| crystal | symmetry | case | method | remark | result |
|---|---|---|---|---|---|
| Li<sub>2</sub>Sr<sub>2</sub>AsP | No. 26 | - | mTASK | - | theoretical energy gap 2.58 eV |
| WIrO<sub>6</sub> | No. 225 | Mo incorporated on the W sublattice, 1 in 4 | HSE06 | doubtful | spin polarization ratio near the Fermi energy 37.32 %; total magnetic moment per cell 5.292 Bohr magnetons; maximum local spin moment 0.597 Bohr magnetons |